Simulation summary

formula & space group & system & theory & remark & result \\
\hline
the reaction CCHCC* → CHC* + C2* on Mo(110) & - & - & harmonic transition-state theory on optB88-vdW//rev-vdW-DF2 & the same calculation in rev-vdW-DF2 missed its lab check on barriers & log10 of the forward rate constant in s⁻¹ (200 °C) 9.6; log10 of the forward rate constant in s⁻¹ (300 °C) 10.1; log10 of the forward rate constant in s⁻¹ (400 °C) 10.6; log10 of the backward rate constant in s⁻¹ (300 °C, per site at unit coverages) 1.0 \\
gaseous TiF3 & - & name: titanium trifluoride & ωB97M-V without VV10//ωB97X-D3(BJ) & - & dipole moment 0.01 D \\
Ca/Ta co-substituted wurtzite AlN with cation-site fractions of 4.17% Ca and 2.08% Ta & - & zero external stress, random alloy modelled by one Al$_{45}$Ca$_{2}$TaN$_{48}$ SQS & r2SCAN meta-GGA & the same calculation in r2SCAN+rVV10 missed its lab check & optical permittivity perpendicular to c 4.34; optical permittivity along c 4.55 \\
fcc Al & - & substitutional Fe atom (Fe$_\text{Al}$) & r2SCAN meta-GGA & - & local moment on the solute 2.2 μB; change in the total moment from the defect 1.9 μB \\
gas-phase reaction CrF2 → CrF + F & - & - & ωB97M-V//PBE0-D3(BJ) & - & bond dissociation enthalpy at 298 K 497.2 kJ/mol; Gibbs energy of reaction at 298 K and 1 bar 463 kJ/mol; Gibbs energy of reaction at 500 K and 1 bar 440 kJ/mol; Gibbs energy of reaction at 700 K and 1 bar 416 kJ/mol \\
gaseous SeCl⁺ & - & triplet, cation of: selenium monochloride & B2GP-PLYP-D3(BJ)//ωB97X-D3(BJ) & the singlet is spin-contaminated, so the true gap is probably about twice this & electronic energy of the singlet relative to the triplet 0.35 eV \\
perovskite-structured BaTiO$_{3}$ & - & (001) film at +2% biaxial strain, space group Amm2 & r2SCAN+rVV10 & not checked against measurements & mean bond length of Ba 2.844 Å; shortest bond of Ba 2.763 Å; effective coordination number of Ba 11.8; largest displacement of Ba from its ideal site 0.13 Å; mean bond length of Ti 1.934 Å; shortest bond of Ti 1.848 Å \\
o-HfO$_{2}$ & #29 & interstitial Ru (Ru$_\text{i}$) & r2SCAN meta-GGA & - & distance from the Ru atom to its nearest neighbour, O (charge +5) 1.91 Å; distance from the Ru atom to its nearest neighbour, O (charge +4) 1.91 Å; distance from the Ru atom to its nearest neighbour, O (charge +3) 1.96 Å; distance from the Ru atom to its nearest neighbour, O (charge +2) 2.03 Å; distance from the Ru atom to its nearest neighbour, O (charge 0) 2.03 Å; distance from the Ru atom to its nearest neighbour, O (charge -2) 2.01 Å \\
coherent epitaxial Pd film on Al(110) & - & - & rev-vdW-DF2 & the same calculation in r2SCAN+rVV10 missed its lab check on wetting; includes a change of the substrate itself & energy per atom to add monolayer 1 from the unstrained bulk metal (negative if it wets) -1.30 eV; energy per atom to add monolayer 2 from the unstrained bulk metal 0.08 eV; change in surface energy from the first monolayer, against the bulk metal -1.80 J/m²; binding energy per atom of the first monolayer against free atoms (positive if bound) 5.33 eV; energy per atom to bury the first monolayer under the substrate's top layer -0.05 eV \\
gaseous Ti(NMe2)2(OH)2⁺ & - & doublet, cation of: bis(dimethylamido)dihydroxotitanium & ωB97X-D3(BJ) & - & Hirshfeld charge on the Ti atom 0.66 e; least positive Hirshfeld charge on one dimethylamido ligand 0.19 e; most positive Hirshfeld charge on one dimethylamido ligand 0.37 e; Hirshfeld charge on each hydroxo ligand -0.11 e; Hirshfeld spin population on the Ti atom -0.16; lowest Hirshfeld spin population on one dimethylamido ligand 0.36 \\
amorphous indium gallium oxide with an atomic In:Ga ratio of 1:1 & - & O atom (neighbours Ga at 1.84 Å (which has 5 O), In at 2.10 Å (5 O), In at 2.14 Å (6 O)), defect-free quenched configuration #2 & LAK ΔSCF on r2SCAN geometries & not checked against measurements; a learned potential made the glass & core-level O 1s binding-energy shift (relative to its element's mean in the defect-free film) 0.13 eV \\
layer of atomic oxygen adsorbed on the silicon-terminated (10$\bar{1}$1) face of hexagonal MoSi$_{2}$ & - & 1.07 nm² surface supercell & rev-vdW-DF2 & the surface itself rearranges & work function (21.6 per nm²) 5.68 eV; mean Bader charge per adsorbate (21.6 per nm²) -1.53 e \\
O vacancy with extra NH, near the a-HfO$_{2}$/a-In$_{2}$O$_{3}$ interface & - & d$_{int}$ = 6.5 Å (in a-In$_{2}$O$_{3}$, from interface #1) & HISS & one site in one model; a lower structure may be missing; the passivant doesn't stay bonded at the defect; not checked against measurements & binding energy (positive if bound) relative to a free NH radical (charge +2 before and after) 2.56 eV; binding energy (positive if bound) relative to a free NH radical (Fermi level at the VBM of amorphous In2O3) 2.56 eV; binding energy (positive if bound) relative to a free NH radical (Fermi level at mid-gap of amorphous In2O3) 2.56 eV \\
ZrN in amorphous form & - & from a melt-quench simulation & GGA-PBEsol & a learned potential made the glass & density 6.40 g/cm³; volume change from the Fm-3m crystal with as many atoms (uncertain by 0.5 points or more) 15.6 % \\
4H-SiC & - & interstitial Fe (Fe$_\text{i}$), overall spin moment 2 μB when the defect charge is +2, 3 μB when it is +1, metastable arrangement when it is +2 & HISS & a lower electronic state was found; such values missed their lab check & emission width at 0 K (electron capture at charge +2) 0.41 eV \\
hexagonal wurtzite Al$_{0.67}$Sc$_{0.33}$N with 8.33% anion-site P doping & - & zero external stress, random alloy modelled by one Al$_{32}$Sc$_{16}$P$_{4}$N$_{44}$ SQS & HSE06 hybrid DFT & not checked against measurements & lattice constant a 3.318 Å; lattice constant c 5.094 Å \\